Calculated properties

AuAg3 in #139 by DFT (PBEsol) → bulk resistivity × MFP, basal plane 9.378 10⁻¹⁶ Ω m², ρλ product along [001] 8.949 10⁻¹⁶ Ω m²
tricopper germanide (Cu3Ge) in #139 by DFT (PBEsol) → bulk resistivity × MFP, basal plane 8.617 10⁻¹⁶ Ω m²
CaTiB4 in #191 by DFT (PBEsol) → bulk resistivity × MFP, basal plane 10.48 10⁻¹⁶ Ω m², ρλ product along [001] 18.42 10⁻¹⁶ Ω m², Poisson's ratio (Hill) 0.131, longitudinal wave speed cL in a polycrystal 10.70 km/s, transverse acoustic velocity vT in polycrystalline form 6.976 km/s, θD from elastic constants 1057 K
HfGaAl2 in #139 by DFT (r2SCAN) → bulk resistivity × MFP, basal plane 14.39 10⁻¹⁶ Ω m², ρλ product along [001] 17.02 10⁻¹⁶ Ω m²